Formula  System  Theory  d_Si-Ge (new bond, final state) [Å]
H-covered Si(001)-2×1  reaction SiHCl3(g) + H* → SiHCl2* + HCl(g) (exchange with a surface group; the two bonds swap partners) at a surface Ge atom next to Si, 2.36 nm² cell  r2SCAN+rVV10  2.37